full-Heusler Mn2TiSi by r2SCAN => magnetization M 0.50 μB per atom
PbHgInF7 (No. 8) by HSE06 => magnetization M 0.00 μB per atom
AgF2 (No. 92) by HSE06 => magnetization M 0.00 μB per atom
Ba2CoTaO6 (No. 166) by r2SCAN+U => magnetization M 0.00 μB per atom
KMoCl4 (P-1) by r2SCAN+rVV10 => magnetization M 0.00 μB per atom
RbAgHfF6 (No. 9) by r2SCAN => magnetization M 0.00 μB per atom
Cu(OH)F (Pc) by r2SCAN+rVV10 => magnetization M 0.00 μB per atom
UPdSb (P63mc) by r2SCAN (remark: the magnetic order is undecided) => magnetization M 1.00 μB per atom
MgTiSn (No. 129) by r2SCAN => magnetization M 0.00 μB per atom
KHgClF2 (Pm) by r2SCAN => magnetization M 0.00 μB per atom
RbNbS2 (No. 194) by r2SCAN => magnetization M 0.00 μB per atom
Cu3NbTe2Se2 (No. 35) by r2SCAN => magnetization M 0.00 μB per atom
Mg3Ag (No. 225) by r2SCAN => magnetization M 0.00 μB per atom
MgMn4BeAs4 (No. 115) by r2SCAN => magnetization M 0.00 μB per atom
W3BeB (No. 129) by PBE => magnetization M 0.00 μB per atom
Mg3NiO4 (No. 221) by r2SCAN+U+rVV10 => magnetization M 0.00 μB per atom
Zr5Ni4Al (No. 83) by r2SCAN => magnetization M 0.00 μB per atom
famatinite (Cu3SbS4) by HSEsol => magnetization M 0.00 μB per atom
CsAlVF6 (No. 74) by PBE => magnetization M 0.33 μB per atom
Mn2Fe2SiP (No. 6) by r2SCAN => magnetization M 1.53 μB per atom
Mn7PoO12 (No. 204) by r2SCAN (remark: the magnetic order is undecided) => magnetization M 1.05 μB per atom
BeCl2 (No. 217) by r2SCAN => magnetization M 0.00 μB per atom
Ba2AcTaO6 (No. 87) by r2SCAN => magnetization M 0.00 μB per atom
AgLuS2 (No. 166) by PBE => magnetization M 0.00 μB per atom
Y2NbReN6 (P21) by r2SCAN => magnetization M 0.00 μB per atom
VCrH3 (No. 8) by r2SCAN => magnetization M 0.00 μB per atom
Pb2AlSbO6 (No. 146) by r2SCAN+rVV10 => magnetization M 0.00 μB per atom
LaZnGe (No. 194) by PBE => magnetization M 0.00 μB per atom
LaBiTe3 (No. 160) by PBE => magnetization M 0.00 μB per atom
UCu2Ge2 (I4/mmm) by r2SCAN => magnetization M 0.00 μB per atom [measured: saturation moment per atom 0.176 μB]
CeIr2B (P6222) by PBE => magnetization M 0.00 μB per atom
KCr3SeS4 (No. 12) by r2SCAN => magnetization M 0.67 μB per atom